r2SCAN+rVV10 run on methylated amorphous SiO2 (a model of SiOCH), with 2.8 Si-CH3 and 1.4 OH per nm², carrying the product of O-H* + MoO2Br2 → O-MoO2Br* + HBr, H2 adsorbed, 1.45 nm² cell (remark: one patch of a glass that a learned potential made; the slab may have a lower form) finished: Δμz of the cell on adsorption, with z along the outward normal and positive meaning positive end outward = -0.13 e Å, zero-point energy correction to the adsorption energy = 0.05 eV, entropy change upon adsorption within the harmonic approximation, T = 250 °C, p = 1 bar = -63 J/(mol K)
r2SCAN+rVV10 run on platinum ad-atom on a single freestanding sheet of 2H-phase WSe2 finished: stable defect charge q (EF = midgap) = 0.00 e
binary-encounter-Bethe (BEB) theory on Hartree-Fock orbitals with an ωB97M-V threshold run on gaseous GeCl2Br, name: bromodichlorogermyl radical (remark: not checked against measurements) finished: electron-impact TICS at 10 eV = 0.0542 Å², electron-impact TICS at 12 eV = 0.262 Å², electron-impact TICS at 15 eV = 1.76 Å², electron-impact TICS at 20 eV = 5.08 Å², electron-impact TICS at 30 eV = 9.27 Å², electron-impact TICS at 50 eV = 12.4 Å²
RPBE ΔSCF on r2SCAN+rVV10 geometries run on uncovered (0001) face of cobalt, surface Co atom (bonded to 9 Co, and to N of the adsorbate; 0.2 Å above the adsorbate-free surface's top heavy atom; one of 2 alike) beside the adsorbed product of the step SiMe3* → SiMe2* + Me* (earlier: SiMe3(NMe2) dissociates at its bond to NMe2), θ = 1.19 nm⁻² (remark: its lab check passed, but had no case like this; the product may have lower forms; about the mean of a spin-split line) finished: cobalt 2p3/2 core-electron binding energy shift (ΔCEBE) from the same level in the substrate = -0.11 eV